Calculated properties

clean Si(001)-2x1, reaction AsH3(g) → AsH2* + H* (dissociative adsorption) at facing atoms of two dimer rows (bare Si and bare Si), periodic surface cell, 2.36 nm² by RPBE//r2SCAN+rVV10 (remark: not checked against measurements) => adsorption energy prior to reaction, negative for binding -0.43 eV
Rh(111) clean surface, reaction AlMe3 → AlMe2* + Me* (dissociative adsorption), periodic surface cell, 0.99 nm² by RPBE//r2SCAN+rVV10 (remark: not checked against measurements; its electronic state is in doubt; r2SCAN+rVV10's magnetism here may be an artefact) => adsorption energy prior to reaction, negative for binding -0.82 eV, reaction energy relative to the separated reactants -0.77 eV